Q: What does r2SCAN+U give for La2MgFeO6 [C2/m, no. 12]?
A: The CB effective density of states at 300 K is 2.7e+21 per cm³ and the effective density of states in the valence band at 300 K is 9.6e+20 per cm³.